We ran HSE on the (010) surface of β-NaFeO2-type zinc germanium dinitride (9.6 Å thick) and found that its electron affinity is 3.93 eV.
We ran r²SCAN on the (010) surface of CuBiO2 in C2/m (7.2 Å thick) and found that its electron affinity is 2.99 eV.
When the (001) surface of SrMgGe in Pnma (4.2 Å thick) is calculated with HISS, the electron affinity is 1.84 eV.
When the (11-20) surface of YScCSe in R3m (5.4 Å thick) is calculated with r²SCAN, the electron affinity is 2.77 eV.
We ran TM on the (110) surface of BaCa4Te5 in C2/m (8.6 Å thick) and found that its electron affinity is 2.93 eV.
When the (110) surface of InGeI3 in Cmcm (8.3 Å film) is calculated with vdW-DF3-opt1, the electron affinity is 3.81 eV.
We ran r²SCAN+D3(BJ)-ATM on the (100) surface of CsTlCu2Cl4 in I222 (11.1 Å thick) and found that its electron affinity is 2.35 eV.
We ran r²SCAN on the (110) surface of La3AuS6 in P-1 (14.2 Å thick) (remark: doubtful: the cells may differ in a second way, such as a distortion that only some of them made, so their differences needn't come from the stated change) and found that its electron affinity is 4.71 eV.
When the (001) surface of trirutile nickel tantalate (4.5 Å thick) is calculated with HSEsol, the electron affinity is 6.52 eV.
When a (100) film of ScIn4N5 (about 7 Å thick ({310} on the underlying cubic axes), with Al for the outermost In) is calculated with GGA-PBEsol, the electron affinity is 4.70 eV.
We ran TM on the (001) surface of MgZrN2 in Pnma (11.1 Å thick) and found that its electron affinity is 2.06 eV.
When the (100) surface of tetragonal thallium monosulfide in I4/mcm (11.5 Å thick) is calculated with BLYP, the electron affinity is 4.41 eV.
We ran HSE on the (001) surface of Pb2SO4F2 in C2/c (12.3 Å film) and found that its electron affinity is 1.41 eV.
When the (100) surface of CuNb2O6 in P-1 (3.6 Å film) is calculated with HLE16 (remark: not the ground state), the electron affinity is 7.92 eV.
When a neutral Pb-on-Ca antisite in a sheet of Ca2PbBr6 (27-atom cell) is calculated with r²SCAN+rVV10, the electron affinity is 3.44 eV.
We ran DFT-LDA on the (11-20) surface of Ba2Ag2AsSb in P-6m2 (9.4 Å thick) and found that its electron affinity is 3.33 eV.